First-principles data

## clean β-Mo2N (001) surface, ordered monolayer of the amine C8H19N (R-NH2 → RNH2*, R = octyl), 5.54 molecules per nm², 1 per cell
rev-vdW-DF2 results
remark: not checked against measurements; r2SCAN+rVV10's magnetism here may be an artefact
substrate work function before coating: 4.14 eV

## amorphous In-Ga-Zn oxide (In:Ga:Zn = 3:2:1), H atom (neighbours In at 1.85 Å (which has 5 O), In at 1.87 Å (4 O); nearest O at 2.34 and 2.46 Å) at interstitial H (charge -1; as H on metal; nearest metals In at 1.8 Å, In at 1.9 Å, In at 2.7 Å, In at 3.0 Å and Zn at 3.2 Å)
HSE06 on r2SCAN geometries results
remark: such values missed their lab check, which had only other elements; a learned potential made the glass; usually not the lowest form at this charge
²H quadrupole coupling constant C_Q: 0.066 MHz
electric field gradient asymmetry parameter: 0.34

## W in Im-3m, periodically ordered alloy containing 1 Al_W per 16 W lattice sites, neutral W15Al cell of symmetry Pm-3m, in tension along [100], other stresses relaxed
DFT (r2SCAN) results
lateral strain ε_lat normal to the plane containing the load axis and [010] at 1% longitudinal tensile strain: -0.3 %
lateral strain ε_lat normal to the plane containing the load axis and [010] at 2.5% longitudinal tensile strain: -0.7 %
lateral strain ε_lat normal to the plane containing the load axis and [010] at 5% longitudinal tensile strain: -1.4 %
lateral strain ε_lat normal to the plane containing the load axis and [010] at 7.5% longitudinal tensile strain: -2.1 %
lateral strain ε_lat normal to the plane containing the load axis and [010] at 10% longitudinal tensile strain: -2.9 %
lateral strain ε_lat normal to the plane containing the load axis and [010] at 12.5% longitudinal tensile strain: -3.7 %

## a-InGaZnO (In:Ga:Zn = 1:4:1), O atom (bonded to 1 In, 1 Ga and 1 Zn; 3.25 Å from the defect) at an O vacancy (charge 0; the missing O was bonded to 1 In, 1 Ga and 2 Zn; nearest metals Zn at 1.7 Å, In at 1.7 Å, Zn at 1.8 Å, Ga at 2.4 Å and Ga at 3.6 Å)
DFT (r2SCAN) results
remark: such values missed their lab check; a learned potential made the glass
¹⁷O quadrupolar coupling constant C_Q: 4.61 MHz
electric field gradient asymmetry parameter: 0.15

## β-Si3N4(0001) with surface densities of 6.0 NH2/nm² and 6.0 NH/nm², etch step (*N)2(*NH)SiF + HF(g) + HF(g) → (*N)(*NH)SiF2 + *NH + HF(g) (HF breaking the Si-N back bond (to *N), with a second HF as the proton's relay), 1.50 nm² cell
ωB97M-V//r2SCAN+rVV10 results
remark: not checked against measurements; a better way to the gas may need less
desorption energy (E_des) of the gas-phase product: 0.33 eV

## Si2CN4 in Aea2, substitutional Sc impurity at the C site (ScC)
hybrid DFT (HSE06) results
remark: less sure for a partly filled d or f shell; a charge may not be stable; the host's gap may be too narrow; not checked against measurements
charge-state transition level (2+/1+) referenced to the VBM: 1.63 eV
charge-state transition level (2+/1+) under the CBM: 4.15 eV
charge-state transition level (1+/0) referenced to the VBM: 1.79 eV
charge-state transition level (1+/0) under the CBM: 3.99 eV

## 4H-SiC, complex formed by a substitutional vanadium impurity at the Si site and a C vacancy defect, on the hexagonal site of C and the hexagonal site of Si, net spin 0 μB at charge -1 and 1 μB at charge -2, in a metastable form at charge -2
DD-r2SCAN results
remark: from an extrapolated curve; such barriers missed their lab check, and real ones can be far lower
classical electron capture barrier at charge -1 from the configuration coordinate diagram: 0.12 eV

## amorphous In-Ga-Zn oxide (In:Ga:Zn = 2:1:3), H atom (neighbours Zn at 1.73 Å (which has 3 O), In at 2.41 Å (5 O); nearest O at 2.80 and 2.81 Å) at an O vacancy holding one H (charge +1; as H on metal; the missing O was bonded to 2 In and 2 Zn; nearest metals Zn at 2.0 Å, In at 2.3 Å, In at 2.3 Å, Zn at 3.0 Å and Zn at 3.1 Å)
DFT (r2SCAN) results
remark: such values missed their lab check, which had only other elements; a learned potential made the glass
²H quadrupole coupling constant C_Q: 0.040 MHz
electric field gradient asymmetry parameter: 0.20

## hydroxylated rutile SnO2(110) with terminal OH at 4.7 nm⁻² and bridging OH at 4.7 nm⁻², reaction O-H* + Hf(NMe2)4 → O-Hf(NMe2)3* + HNMe2 (first ligand exchange), 1.29 nm² cell
HSE06-D3(BJ)//r2SCAN+rVV10 results
remark: not checked against measurements; sensitive to the slab's thickness
reaction energy to the adsorbed product state, referenced to the separated reactants, before desorption: -2.24 eV

## a-InGaZnO (In:Ga:Zn = 5:1:6), Zn atom (bonded to 4 O; to 5 O without the defect; 2.57 Å from the defect) at an O vacancy (charge 0; the missing O was bonded to 2 In and 2 Zn; nearest metals In at 1.8 Å, In at 1.9 Å, Zn at 2.0 Å, Zn at 2.6 Å and Ga at 3.7 Å)
HSE06 on r2SCAN geometries results
remark: such values missed their lab check; a learned potential made the glass
⁶⁷Zn quadrupole coupling C_Q (eQV_zz/h): 14.0 MHz

## amorphous In-Ga oxide (In:Ga = 1:2), O atom (bonded to 1 In and 2 Ga; 3.04 Å from the defect) at an O vacancy holding one H (charge +1; as H on metal; the missing O was bonded to 2 In and 1 Ga; nearest metals Ga at 1.9 Å, In at 2.7 Å, Ga at 3.0 Å, Ga at 3.2 Å and In at 3.2 Å)
DFT (r2SCAN) results
remark: not checked against measurements; a learned potential made the glass; without the cell's charged background, about 0.2 eV higher per unit of positive charge; with the core hole its sign may differ
initial-state chemical shift of the O 1s binding energy from its mean in the defect-free film: -0.20 eV
O 1s binding energy shift in the initial-state approximation, relative to the same atom without the defect: -0.04 eV

## MgO in Fm-3m, B on Mg's site next to Ti on Mg's site, charge +2, spin 1/2, about C1 symmetry, nucleus: Ti with 6 O at 1.97 to 2.15 Å, part of the defect and with the most spin
r2SCAN on HSE06 geometries results
remark: not checked against measurements
CQ(⁴⁷Ti): 35.4 MHz

## polar orthorhombic HfO2 (space group Pca2_1) with 12.5% of the cations replaced by La and 6.25% of the anions replaced by F, stress-free, one quasi-random Hf28La4O60F4 cell
DFT (LDA) results
remark: not checked against measurements
tr(ε∞)/3: 4.98

## bare Mo(110) surface, surface Mo atom (bonded to 10 Mo, and to W and Cl of the adsorbate; level with the adsorbate-free surface's top heavy atom) beside reacted WCl6 (split into Cl2W (on Mo) and 4 × Cl (on Mo)), coverage 0.89 per nm²
r2SCAN+rVV10 results
remark: other products may be lower
shortest Mo–Mo bond length: 2.65 Å
maximum Mo–Mo bond length: 3.21 Å
Mo–W(ads) bond length: 2.58 Å
Mo–Cl(ads) bond length: 2.61 Å

## SiO2 (amorphous, 4.1 surface F per nm²), C atom (bonded to H, C and N; one of 2 alike) of intact adsorbed imidazole, coverage 0.69 per nm²
r2SCAN ΔSCF on r2SCAN+rVV10 geometries results
remark: not checked against measurements; one small patch, and a learned potential made the glass; the surface is metastable, as it has a lower form
core-level C 1s binding-energy shift (relative to C bonded to H, C and N in gaseous imidazole, a mean over 2 such atoms): 1.13 eV
initial-state part of the C 1s shift (relative to C bonded to H, C and N in gaseous imidazole, a mean over 2 such atoms): 2.05 eV
final-state (screening) part of the C 1s shift (relative to C bonded to H, C and N in gaseous imidazole, a mean over 2 such atoms): -0.92 eV

## the gas-phase silylation Sc(Me-amd)Cp2 + SiH4 → Sc(SiH3)Cp2 + HMe-amd, HMe-amd: N,N'-dimethylacetamidine, Me-amd: N,N'-dimethylacetamidinate
transition-state theory with Eckart tunneling on ωB97M-V//ωB97X-D3(BJ) results
remark: not checked against measurements
log10 rate constant (cm3 molecule-1 s-1, 100 °C, high-P limit): -32.8
log10 rate constant (cm3 molecule-1 s-1, 200 °C, high-P limit): -28.8
log10 rate constant (cm3 molecule-1 s-1, 300 °C, high-P limit): -26.2
log10 rate constant (cm3 molecule-1 s-1, 400 °C, high-P limit): -24.3

## clean amorphous Al2O3 surface, O atom (in CH3O; bonded to C, and to Al of the surface; accepting an H bond from O) of reacted MeOH (split into CH3O (on Al) and H (on O)), coverage 0.90 per nm²
r2SCAN ΔSCF on r2SCAN+rVV10 geometries results
remark: one small patch, and a learned potential made the glass; other products may be lower
BE(O 1s) relative to E_vac of the surface prior to adsorption (single-line experimental calibration): 537.28 eV
binding energy offset of the oxygen 1s photoemission peak from the substrate's own peak: 0.41 eV
initial-state term of ΔEB(O 1s) relative to the substrate line: -0.11 eV
O 1s XPS shift due to final-state effects, measured from the substrate's own peak: 0.52 eV

## the reaction H2* → 2 H* on Ru(0001) precovered with 6.9 Cl per nm², 1.02 nm² cell
rev-vdW-DF2 results
remark: this method missed its lab check on clean surfaces' barriers; it binds differently on the clean surface
change in transition-state energy from the clean surface, with both energies relative to the gas: 0.53 eV

## clean GaAs(110), reaction SbH3(g) → SbH2* + H* (dissociative adsorption; SbH2 goes to the Ga atom and H to the As atom) at two bonded surface atoms (bare Ga and bare As), 1.35 nm² cell
transition-state theory on r2SCAN+rVV10 results
remark: this method missed its lab check on barriers
decadic logarithm of the rate per available site in 1/s, from the gas phase over the barrier, at 1 Torr and 400 °C: -0.1
decadic logarithm of the rate per available site in 1/s, from the gas phase over the barrier, at 1 Torr and 550 °C: 0.5
decadic logarithm of the rate per available site in 1/s, from the gas phase over the barrier, at 1 Torr and 700 °C: 0.8
log10 k_ads→TS (k in s⁻¹) at 400 °C: 5.9
log10 k_ads→TS (k in s⁻¹) at 550 °C: 7.2
log10 k_ads→TS (k in s⁻¹) at 700 °C: 8.1

## Si40O70 model of amorphous SiOₓ with x = 1.75, reaction Si-O + HCl → Si-Cl + H-O of one molecule with one Si-O bond, at one 1.65 Å bond picked for a low transition state, with the attacked Si bonded to 3 O and 1 Si, and the leaving O to 2 Si at an angle of 135° to the bond
r2SCAN on r2SCAN+rVV10 geometries results
remark: barely checked against measurements; the glass is a bond-switching model; probably about 0.2 eV too low, to judge by coupled cluster on molecules
ETS (vs. free gas + empty glass): 0.53 eV
activation barrier ΔE‡ referenced to the molecule's most stable precursor state at the bond: 0.58 eV

## dissociation of adsorbed SiH3N(CH3)2 into adsorbed N(CH3)2 and SiH3 on Si-terminated CoSi2(111) with 9.0 preadsorbed Cl atoms per nm², 1.12 nm² cell
harmonic transition-state theory on RPBE//rev-vdW-DF2 results
remark: the surface itself rearranges; the layer rearranges into a higher form than its reference, and a lower one may exist; may include a further rebuilding of the surface; a lower path may have been missed; no saddle, and the path may rise further; may be too fast, as any rise to the separated fragments isn't counted; the reactant is unbound in this method, so this means little
log₁₀ of the forward rate constant kf (s⁻¹) at 200 °C: -18.3
log₁₀ of the forward rate constant kf (s⁻¹) at 300 °C: -12.9
log₁₀ of the forward rate constant kf (s⁻¹) at 400 °C: -9.0

## transition state in the aqueous cleavage of the Ti-N bond of Ti(NH2)3-NHTi(NH2)3 (a cluster model of a nitrogen-rich nitride of Ti) by acid hydrolysis with H3O⁺, 3 further explicit waters, etchant at 1 mol/L, hydrolysis; at this point: Ti-N breaks
B3LYP-D4/C-PCM results
unsigned wavenumber of the imaginary mode: 72 cm^-1

## macedonite (PbTiO3), substitutional N impurity at the O site (NO), on the 2c site with 2 Ti neighbours at a mean 1.97 Å
r2SCAN with HSE06 band edges results
remark: a further charge may be stable; a charge may not be stable; this method missed its lab check
highest stable defect charge state: 5 e

## wurtzite GaN, Cd–S defect pair (CdGa–SN), charge +1, spin 1/2, about C1 symmetry, nucleus: Ga with 4 N at 1.92 to 1.96 Å, 5.21 Å from the atom with the most spin
r2SCAN on HSE06 geometries results
e²qQ/h for ⁶⁹Ga: -7.16 MHz
net unpaired spin inside the atomic Voronoi polyhedron: 0.002 electrons